First-principles data

With SOGGA, we obtain for InHgBi2P2 [Pm] an average volume per atom of 24.1 Å3/atom.